Calculated properties

Formula, Space group, Case, Theory, Result, experiment
brookite (titanium(IV) oxide), -, start: r²SCAN, GW (G0W0 from r2SCAN), theoretical band gap 3.95 eV, "band gap 3.2 eV (brookite, direct)"
Al2CNb3(110) surface, "P4_132, cubic", -, RPBE, adsorption energy of O by RPBE -1.775 eV, -
BaBAsO5, P3121, (01-12) surface, r2SCAN, surface energy 0.68 J/m2, -
Li4N6Si2Sr3(11-2) surface, "C2/m, monoclinic", -, r2SCAN+rVV10, surface energy 1.09 J/m2, -